Calculated properties

When a Cl atom (bonded to Si; one of 2 alike) of intact adsorbed SiCl2 on Ru(0001), with a full layer of H in fcc hollows (coverage 0.99 per nm²) is calculated with r2SCAN ΔSCF on r2SCAN+rVV10 geometries (remark: not checked against measurements; a bond of the surface opens), the Cl 2p3/2 BE shift (after adding the work function of the surface without adsorbates, reference: Cl attached to Si in SiCl2 vapor) is -2.26 eV, the Cl 2p3/2 BE shift, initial-state part (adsorbate-free surface WF added, reference: Cl bonded to Si in gas-phase SiCl2) is -0.22 eV and the Cl 2p3/2 BE shift due to final-state effects, referenced to Cl bound to Si in SiCl2 vapor (WF of the adsorbate-free surface added to the BE) is -2.04 eV.
When a Cl atom (in ClOS; bonded to S, and to Zr of the surface) of reacted SOCl2 (split into ClOS (on O and Zr) and Cl (on Zr)) on clean monoclinic ZrO2(-111) slab (coverage 0.75 per nm²) is calculated with r2SCAN ΔSCF on r2SCAN+rVV10 geometries (remark: not checked against measurements; other products may be lower), the ΔBE(Cl 2p3/2) vs. Cl bonded to S in SOCl2(g) is -2.50 eV, the initial-state term of ΔEB(Cl 2p3/2) relative to Cl attached to S in SOCl2 gas is -0.81 eV and the Cl 2p3/2 core-level shift minus its initial-state part, relative to Cl bonded to S in gas-phase SOCl2 is -1.69 eV.
We ran r2SCAN ΔSCF on r2SCAN+rVV10 geometries on a Cl atom (bonded to Zr, and to Ge of the surface) of intact adsorbed ZrCl4 on clean Ge(100)-p(2×2) with buckled dimers (coverage 0.78 per nm²) (remark: not checked against measurements) and found that its ΔBE(Cl 2p3/2) vs. Cl bonded to Zr in ZrCl4(g) is -1.99 eV, its initial-state term of ΔEB(Cl 2p3/2) relative to Cl attached to Zr in ZrCl4 gas is 0.17 eV and its Cl 2p3/2 core-level shift minus its initial-state part, relative to Cl bonded to Zr in gas-phase ZrCl4 is -2.16 eV.
We ran HSE06 ΔSCF on r2SCAN+rVV10 geometries on a Cl atom (in ClOS; bonded to S) of reacted SOCl2 (split into ClOS (on Si) and Cl (on Si)) on Si(111), with one H on each top Si atom (coverage 0.87 per nm²) (remark: not checked against measurements; other products may be lower; less sure, as electrons probably drifted into a level that the hole pulls down) and found that its ΔBE(Cl 2p3/2) vs. Cl bonded to S in SOCl2(g) is -1.80 eV.
We ran PBEsol ΔSCF on r2SCAN+rVV10 geometries on a Cl atom (in Cl3Ti; bonded to Ti; one of 2 alike) of reacted TiCl4 (split into Cl3Ti (on F, O and Zn) and Cl (on Zn)) on fluorinated wurtzite ZnO(10-10) (F coverage 11.9 nm⁻²) (coverage 0.75 per nm²) (remark: not checked against measurements; the surface is metastable, as it has a lower form; other products may be lower) and found that its ΔBE(Cl 2p3/2) vs. Cl bonded to Ti in TiCl4(g) is -0.73 eV.
We ran HSE06 ΔSCF on r2SCAN+rVV10 geometries on a Cl atom (in Cl3Si; bonded to Si; one of 2 alike) of the adsorbed product of the step SiCl4 → SiCl3* + Cl* on clean monoclinic HfO2(-111) slab (coverage 0.76 per nm²) (remark: not checked against measurements; the product may have lower forms) and found that its ΔBE(Cl 2p3/2) vs. Cl bonded to Si in SiCl4(g) is -1.07 eV.
We ran RPBE ΔSCF on r2SCAN+rVV10 geometries on a Cl atom (in Cl3Mo; bonded to Mo) of the adsorbed product of the step MoCl4* → MoCl3* + Cl* (earlier: MoCl5 dissociates at its bond to Cl) on Ir(111) (clean surface) (coverage 0.98 per nm²) (remark: not checked against measurements; the product may have lower forms; a charge-transfer final state, so the main line may lie higher) and found that its Cl 2p3/2 BE shift (after adding the work function of the surface without adsorbates, reference: Cl attached to H in HCl vapor) is -4.56 eV.
When a Cl atom (bonded to 2 Cu of the surface) of the adsorbed product of the step MoO2Cl2 → MoO2Cl* + Cl* on Cu(110) (clean surface) (coverage 0.93 per nm²) is calculated with RPBE ΔSCF on r2SCAN+rVV10 geometries (remark: not checked against measurements; not fully relaxed in its magnetic state; the product may have lower forms), the Cl 2p3/2 BE shift (after adding the work function of the surface without adsorbates, reference: Cl attached to Mo in MoO2Cl2 vapor) is -4.04 eV.
When a Cl atom (in Cl4Mo; bonded to Mo, and to 3 Nb of the surface; one of 4 alike) of the adsorbed product of the step MoCl5 → MoCl4* + Cl* on Nb(110) (clean surface) (coverage 0.81 per nm²) is calculated with PBEsol ΔSCF on r2SCAN+rVV10 geometries (remark: not checked against measurements; the product may have lower forms), the Cl 2p3/2 BE shift (after adding the work function of the surface without adsorbates, reference: Cl attached to H in HCl vapor) is -2.75 eV.
We ran r2SCAN ΔSCF on r2SCAN+rVV10 geometries on a Cl atom (bonded to Zr; one of 2 alike) of intact adsorbed ZrCl4 on bare Si0.5Ge0.5(100), with buckled dimers (p(2×2)) (coverage 0.82 per nm²) (remark: not checked against measurements; one random arrangement of the alloy) and found that its ΔBE(Cl 2p3/2) vs. Cl bonded to Zr in ZrCl4(g) is -2.56 eV, its initial-state term of ΔEB(Cl 2p3/2) relative to Cl attached to Zr in ZrCl4 gas is -0.57 eV and its Cl 2p3/2 core-level shift minus its initial-state part, relative to Cl bonded to Zr in gas-phase ZrCl4 is -1.99 eV.
We ran r2SCAN ΔSCF on r2SCAN+rVV10 geometries on a Cl atom (in Cl2HSi; bonded to Si) of reacted SiHCl3 (split into Cl2HSi (on Ga and N) and Cl (on Ga)) on pristine GaN (10-10) facet (coverage 1.01 per nm²) (remark: not checked against measurements; other products may be lower) and found that its ΔBE(Cl 2p3/2) vs. Cl bonded to Si in SiHCl3(g) is -1.73 eV, its initial-state term of ΔEB(Cl 2p3/2) relative to Cl attached to Si in SiHCl3 gas is -0.31 eV and its Cl 2p3/2 core-level shift minus its initial-state part, relative to Cl bonded to Si in gas-phase SiHCl3 is -1.42 eV.
We ran PBEsol ΔSCF on r2SCAN+rVV10 geometries on a Cl atom (in AlCl; bonded to Al) of the adsorbed product of the step O-H* + O-AlMeCl* → (O)2AlCl* + CH4 (earlier: AlMe2Cl monomer binds at O-H and loses Me as CH4) on hydroxylated hexagonal La2O3(0001), with 10.0 OH per nm² (coverage 0.83 per nm²) (remark: not checked against measurements; one of several forms of this termination; the surface is metastable, as it has a lower form; the product may have lower forms; a little less sure, as it converged slowly) and found that its core-level Cl 2p3/2 binding-energy shift relative to Cl bonded to Al in gaseous AlMe2Cl is -2.79 eV.